BiAsO₄ in I4₁/amd, #141 was studied in r²SCAN, where its mean Bader charge (Bi) equals 2.17 e, its mean Bader charge (As) equals 2.82 e and its mean Bader charge (O) equals -1.25 e. Within r²SCAN, Ti3CuO in Cmcm is found to have a plasma frequency of 2.82 eV, a rms Fermi velocity of 2.29 ×10⁵ m/s, a resistivity times mean free path of 15.7 ×10⁻¹⁶ Ω m², a lowest plasma frequency of 1.70 eV, a highest plasma frequency of 3.94 eV and a resistivity times mean free path along best axis of 8.87 ×10⁻¹⁶ Ω m². Within r²SCAN + SOC, C₅H₂AgN₅ in Pna2₁, #33 is found to have a r2SCAN gap with the coupling of 2.39 eV. CsK₂Au₃Bi₂ in R3̄m, #166 was studied in r²SCAN+rVV10 shifted to the HSE06 gap, where its refractive index at 589 nm (across c) equals 4.18 and its refractive index at 589 nm (along c) equals 4.61. Within r²SCAN + SOC, C₂₆H₄₈N₂O₄ in P1̄, #2 is found to have a valence spin splitting of 0.00 meV, a valence spin splitting coefficient α of 0.00 eV Å, a conduction spin splitting of 0.00 meV and a conduction spin splitting coefficient α of 0.00 eV Å. Ac₂MnFeO₆ in Cmmm, #65 was studied in r²SCAN+U, where its mean Bader basin volume (Mn) equals 7.2 Å³, its mean Bader basin volume (Fe) equals 7.0 Å³, its mean Bader basin volume (Ac) equals 20.1 Å³ and its mean Bader basin volume (O) equals 11.9 Å³. Within r²SCAN+rVV10, vacancy-ordered double perovskite Rb2TeBr6 in Fm-3m is found to have a bulk over shear modulus of 1.94, a longitudinal sound speed of 2.59 km/s, a transverse sound speed of 1.43 km/s, a mean sound speed of 1.60 km/s, a Debye temperature of 147 K and a minimum lattice thermal conductivity of 0.29 W/(m K). Within r²SCAN, the 193Ir Mössbauer spectrum of Ca2ScIr4Ge3 in P-4m2 is found to have a mean isomer shift against Ir metal of 0.41 mm/s. Within r²SCAN, CaTiIr₂Si in I4̄m2, #119 is found to have an electrons per atom (filled shells, Ti 3d) of 2.8, a band centre from the Fermi level (filled shells, Ti 3d) of -2.74 eV, an electrons per atom (filled shells, Ir 5d) of 8.2, a band centre from the Fermi level (filled shells, Ir 5d) of -3.29 eV, an electrons per atom (filled shells, Si 3p) of 2.9 and a band centre from the Fermi level (filled shells, Si 3p) of -4.32 eV. Within r²SCAN+rVV10, C13H10CrO5 in P-1 is found to have an electron density of states mass of 13 m_e, an effective density of conduction states at 300 K of 1.2e+21 per cm³, a distance to the next conduction band of 0.00 eV, a hole density of states mass of 16 m_e, an effective density of valence states at 300 K of 1.6e+21 per cm³ and a distance to the next valence band of 0.04 eV. Zn₂AsBr in I4̄2d, #122 was studied in r²SCAN+rVV10, where its electrons per atom (filled shells, Br 4p) equals 5.6 and its band centre from the valence band top (filled shells, Br 4p) equals -3.63 eV. Within r²SCAN+rVV10, Tl2InGaBr4 in P2/m is found to have a quadrupole coupling size (Ga) of 0.890 MHz and a highest NQR line (Ga) of 0.448 MHz. IrAl₄Ge in I4₁/amd, #141 was studied in r²SCAN, where its colour CIELAB (L*) equals 74, its colour CIELAB (a*) equals -2, its colour CIELAB (b*) equals -4 and its colour CIELAB (C*) equals 4. Ag2In2TeS3 in C2 was studied in r²SCAN+rVV10 shifted to the HSE06 gap, where its refractive index at long wavelengths equals 2.63, its electronic permittivity equals 6.93, its refractive index at 589 nm equals 2.86, its birefringence at long wavelengths equals 0.052, its birefringence at 589 nm equals 0.108 and its onset of direct absorption at 1 per μm equals 1.43 eV. Rb3NaCa2F9 in P-3m1 was studied in r²SCAN, where its states at the Fermi level per eV per atom of its element (Ca 3d) equals 0.011 and its states at the Fermi level per eV per atom of its element (F 2p) equals 1.38. MgPd₆In in P6̄m2, #187 was studied in r²SCAN, where its volume equals 15.7 Å³/atom.